When neutral Nb on the Rh site (Nb_Rh) in Nb1 P1 Rh1 (space group No. 62) (24-atom supercell, referenced to the pure elements) is calculated with hybrid DFT (HSE06) (remark: doubtful: it includes the strain energy of another functional's geometry), the E_f is 0.87 eV.

When the (11-20) surface plane of ordered Mg0.4Cd0.6S0.8Te0.2 (space group No. 160) (slab thickness = 4.2 Å) is calculated with DFT (r2SCAN), the conduction band minimum below the vacuum level is 3.44 eV.